Formula, Space group, Method, Result
La6IrIn2, No. 189, r²SCAN, mean Bader basin volume (La) 29.1 Å³; mean Bader basin volume (Ir) 32.4 Å³; mean Bader basin volume (In) 41.0 Å³
K3Ag2PuBr9, C2/m, r2SCAN+U, mean Bader basin volume (K) 24.6 Å³; mean Bader basin volume (Ag) 20.1 Å³; mean Bader basin volume (Pu) 20.2 Å³; mean Bader basin volume (Br) 40.1 Å³
K2Fe(TeO4)2·2H2O, No. 2, r2SCAN+U, mean Bader basin volume (K) 19.9 Å³; mean Bader basin volume (Fe) 9.7 Å³; mean Bader basin volume (H) 1.8 Å³; mean Bader basin volume (Te) 12.8 Å³; mean Bader basin volume (O) 17.7 Å³
Sr3SiCl2, No. 71, r2SCAN+rVV10, mean Bader basin volume (Sr) 21.2 Å³; mean Bader basin volume (Si) 50.5 Å³; mean Bader basin volume (Cl) 34.7 Å³
VNiGa2, No. 123, r²SCAN, mean Bader basin volume (V) 12.0 Å³; mean Bader basin volume (Ni) 11.9 Å³; mean Bader basin volume (Ga) 14.1 Å³
CeTh3N4, No. 65, r²SCAN, mean Bader basin volume (Ce) 19.0 Å³; mean Bader basin volume (Th) 20.2 Å³; mean Bader basin volume (N) 14.4 Å³
CsTlGeS3, No. 2, r2SCAN+rVV10, mean Bader basin volume (Cs) 37.4 Å³; mean Bader basin volume (Tl) 32.5 Å³; mean Bader basin volume (Ge) 13.0 Å³; mean Bader basin volume (S) 32.5 Å³
LaZrGa, P4/nmm, r²SCAN, mean Bader basin volume (La) 27.7 Å³; mean Bader basin volume (Zr) 20.1 Å³; mean Bader basin volume (Ga) 31.2 Å³
Y3Ga2Si3, No. 63, r²SCAN, mean Bader basin volume (Y) 16.5 Å³; mean Bader basin volume (Ga) 21.0 Å³; mean Bader basin volume (Si) 24.0 Å³
BaRhO3 (barium rhodate), No. 194, r²SCAN, mean Bader basin volume (Ba) 23.1 Å³; mean Bader basin volume (Rh) 10.4 Å³; mean Bader basin volume (O) 12.7 Å³
Sr2In2Bi3, No. 12, r2SCAN+rVV10, mean Bader basin volume (Sr) 22.0 Å³; mean Bader basin volume (In) 29.5 Å³; mean Bader basin volume (Bi) 46.1 Å³
ethylene glycol (C2H6O2), -, r2SCAN+rVV10, mean Bader basin volume (C) 7.3 Å³; mean Bader basin volume (H) 4.8 Å³; mean Bader basin volume (O) 15.2 Å³